When the (10-10) surface of AuInO₂ in R-3m (slab thickness = 4.8 Å) is calculated with GGA-PBEsol, the electronic density of states near the Fermi level (within about 0.2 eV) is 0.945 states/eV per atom.

When Na₂Cu₂TeO₆ in C2/m is calculated with PBE0+D4, the calculated width of the largest electronic gap close to EF is 4.690 eV, the calculated energy gap between occupied and unoccupied states is 4.690 eV and the highest spin moment of any atom is 0.738 Bohr magnetons.

We ran HSE06@PBE on the (100) surface of Bi₂OSe₂ in P4/nmm (slab thickness = 4.0 Å) and found that its calculated direct band gap is 1.872 eV.

When the (010) surface of ordered In₀.₇₅Al₀.₂₅As in Cm (slab thickness = 10.5 Å) is calculated with revTPSS (remark: doubtful: it includes the strain energy of another functional's geometry), the E_surf is 0.51 J/m^2.